Task: estimate the r2SCAN meta-GGA result for Ge4La2Pt3Rh (No. 115) (on the lattice of La2RhPt3Si4).
Answer: average distance from each atom to its closest neighbor 2.613 Å and average distance from the Ge site to the atoms in its nearest-neighbour shell 2.475 Å

Q: What does r2SCAN meta-GGA give for Co2Ga4Sc (No. 166) (on the lattice of ScIr2Ga4)?
A: The average distance from each atom to its closest neighbor is 2.532 Å and the mean bond length between the Co site and its 11 nearest neighbours is 2.748 Å.

Q: What does r2SCAN meta-GGA give for CoCuO4 (No. 65) (on the lattice of IrCuO4)?
A: The average distance from each atom to its closest neighbor is 1.892 Å and the mean bond length between the Co site and its 6 nearest neighbours is 1.897 Å.

Q: What does r2SCAN meta-GGA give for Cu2GeP2 (No. 122) (on the lattice of Cu2SiP2)?
A: The average distance from each atom to its closest neighbor is 2.251 Å and the mean bond length between the Ge site and its 4 nearest neighbours is 2.286 Å.

Q: What does r2SCAN meta-GGA give for InNiPt6 (No. 123) (+2% biaxial strain in the (100) plane, other dimensions held)?
A: The average distance from each atom to its closest neighbor is 2.755 Å, the shortest In nearest-neighbour distance is 2.815 Å and the maximum distance from In to its first-shell neighbors is 2.904 Å.

Task: estimate the r2SCAN meta-GGA result for As4GeVZn2 (No. 121) (on the lattice of Zn2GeSiAs4).
Answer: average distance from each atom to its closest neighbor 2.412 Å and mean bond length between the V site and its 4 nearest neighbours 2.397 Å

Task: estimate the r²SCAN+D3(BJ) result for Al2SeTe (No. 187) (on the lattice of Ga2TeSe).
Answer: average distance from each atom to its closest neighbor 2.540 Å and mean bond length between the Al site and its 4 nearest neighbours 2.557 Å

Task: estimate the r2SCAN meta-GGA result for LaLiPd (No. 189) (on the lattice of MgLaPd).
Answer: average distance from each atom to its closest neighbor 2.933 Å and mean bond length between the Li site and its 12 nearest neighbours 3.204 Å

Task: estimate the r2SCAN meta-GGA result for Sc3In3Sb2Se4 (P-1) (on the lattice of Sc3In3Sb2Te4).
Answer: average distance from each atom to its closest neighbor 2.803 Å and mean bond length between the Se site and its 6 nearest neighbours 3.098 Å

Q: What does r2SCAN meta-GGA give for CGaTi2 MAX phase (No. 194) (+3% biaxial strain in the (11-20) plane, other dimensions held)?
A: The average distance from each atom to its closest neighbor is 2.321 Å, the shortest C nearest-neighbour distance is 2.125 Å and the maximum distance from C to its first-shell neighbors is 2.157 Å.

Task: estimate the HSE06 hybrid DFT result for gamma-O3W (+4.5% shear strain between [010] and [001]).
Answer: average distance from each atom to its closest neighbor 1.778 Å, shortest O nearest-neighbour distance 1.761 Å and maximum distance from O to its first-shell neighbors 1.973 Å

Task: estimate the r2SCAN meta-GGA result for InBi (P42/mnm) (on the lattice of InSb).
Answer: average distance from each atom to its closest neighbor 2.821 Å and mean bond length between the Bi site and its 4 nearest neighbours 2.846 Å

Task: estimate the DFT (PBEsol) result for CoSmY (No. 71) (+1% biaxial strain in the (100) plane, other dimensions held) (remark: doubtful).
Answer: average distance from each atom to its closest neighbor 2.606 Å, shortest Y nearest-neighbour distance 2.758 Å and maximum distance from Y to its first-shell neighbors 2.758 Å

Q: What does r2SCAN meta-GGA give for MgSiB4 (P6/mmm) (on the lattice of MgAlB4)?
A: The average distance from each atom to its closest neighbor is 1.973 Å and the mean bond length between the Si site and its 12 nearest neighbours is 2.372 Å.

Task: estimate the r2SCAN meta-GGA result for CoCrO6Tl (No. 149) (remark: doubtful: the cells may be in different spin or electronic states, so their differences needn't come from the stated change).
Answer: average distance from each atom to its closest neighbor 1.883 Å

Task: estimate the DFT (PBEsol) result for InS4Sb (No. 2) (on the lattice of InSbSe4).
Answer: average distance from each atom to its closest neighbor 2.392 Å and average distance from the S site to the atoms in its nearest-neighbour shell 2.599 Å

Q: What does r2SCAN meta-GGA give for AlCaNi2Si (No. 119) (on the lattice of CaNi2AlGa)?
A: The average distance from each atom to its closest neighbor is 2.528 Å and the mean bond length between the Si site and its 4 nearest neighbours is 2.383 Å.

Q: What does r2SCAN meta-GGA give for Al3AuGe2In3 (No. 189) (+2.4% biaxial strain in the (10-10) plane, other dimensions held)?
A: The average distance from each atom to its closest neighbor is 2.761 Å, the shortest In nearest-neighbour distance is 2.855 Å and the maximum distance from In to its first-shell neighbors is 3.748 Å.

Q: What does r2SCAN meta-GGA give for Cu5Sn4 (No. 139) (on the lattice of Cu5Al4)?
A: The average distance from each atom to its closest neighbor is 2.445 Å and the mean bond length between the Sn site and its 12 nearest neighbours is 2.701 Å.

Q: What does r2SCAN meta-GGA give for PtRu5Al6 (Cmmm) (on the lattice of PtNi5Al6)?
A: The average distance from each atom to its closest neighbor is 2.491 Å and the mean bond length between the Ru site and its 8 nearest neighbours is 2.507 Å.

Q: What does r2SCAN meta-GGA give for CoO6PdSr (No. 162) (+2% uniaxial strain along [0001], other dimensions held)?
A: The average distance from each atom to its closest neighbor is 1.967 Å, the shortest Co nearest-neighbour distance is 1.848 Å and the maximum distance from Co to its first-shell neighbors is 1.848 Å.

Task: estimate the HSE06 hybrid DFT result for Cd4Mg2S3Se2Te (No. 8) (+1.8% shear strain between [100] and [010]).
Answer: average distance from each atom to its closest neighbor 2.547 Å, shortest Se nearest-neighbour distance 2.583 Å and maximum distance from Se to its first-shell neighbors 2.674 Å

Q: What does HSE06 hybrid DFT give for Be3S5Se2Zn4 (No. 160) (+2.25% shear strain between [1-100] and [0001])?
A: The average distance from each atom to its closest neighbor is 2.229 Å, the shortest Be nearest-neighbour distance is 2.085 Å and the maximum distance from Be to its first-shell neighbors is 2.276 Å.

Task: estimate the r²SCAN+D3(BJ) result for C8H6S2 (No. 14) (+2.4% shear strain between [001] and [010]).
Answer: average distance from each atom to its closest neighbor 1.197 Å, shortest C nearest-neighbour distance 1.078 Å and maximum distance from C to its first-shell neighbors 1.438 Å